{"compound": "IrPt2Zn5", "space_group": "Pnma, No. 62", "method": "r²SCAN+rVV10", "net moment [μB/atom]": 0.00}
{"compound": "FeAu3Zn2", "space_group": "P-3m1, No. 164", "method": "PBE", "net moment [μB/atom]": 0.00}
{"compound": "fluorite hafnia", "method": "HSE06", "net moment [μB/atom]": 0.00}
{"compound": "Tl6UO12", "space_group": "R-3, No. 148", "method": "PBEsol", "net moment [μB/atom]": 0.00}
{"compound": "Sr12Pd7", "space_group": "P-6, No. 174", "method": "r2SCAN", "net moment [μB/atom]": 0.00}
{"compound": "strontium digermanide", "space_group": "Cmcm, No. 63", "method": "r2SCAN", "net moment [μB/atom]": 0.00}
{"compound": "HfZrCl8", "space_group": "P2", "method": "PBE", "net moment [μB/atom]": 0.00}
{"compound": "DyI3", "space_group": "P-31m", "method": "rev-vdW-DF2", "remark": "4f moments left out", "net moment [μB/atom]": 0.00}
{"compound": "MnO(SO4)", "space_group": "C2/c, No. 15", "method": "r²SCAN+rVV10", "net moment [μB/atom]": 0.00}
{"compound": "CoNiBe6", "space_group": "P4/mmm, No. 123", "method": "r2SCAN", "net moment [μB/atom]": 0.00}
{"compound": "CH3SBr", "space_group": "P21, No. 4", "method": "r²SCAN+D4", "net moment [μB/atom]": 0.00}
{"compound": "GdMo4C4", "space_group": "I4/m", "method": "r2SCAN", "net moment [μB/atom]": 0.77}
{"compound": "Sc2NiIr5B2", "space_group": "P4/mbm", "method": "r2SCAN", "net moment [μB/atom]": 0.00}
{"compound": "yttrium dioxymonocyanamide", "space_group": "P-3m1, No. 164", "method": "r2SCAN", "net moment [μB/atom]": 0.00}
{"compound": "Hf5NiOs4", "space_group": "Cmcm, No. 63", "method": "r2SCAN", "net moment [μB/atom]": 0.00}
{"compound": "beryllium selenate", "space_group": "I-4, No. 82", "method": "r2SCAN", "net moment [μB/atom]": 0.00}